Simulation summary

Within r²SCAN, Cu3Ba4Si20 (space group Pm-3n, no. 223) is found to have a density of 3.91 g/cc, a formation energy with respect to competing phases of -4 meV per atom and a DOS at E_F of 0.36 per eV per atom.
Within r²SCAN, TiGeO4 (space group Cmmm, no. 65) is found to have an ε(0) of 56.0.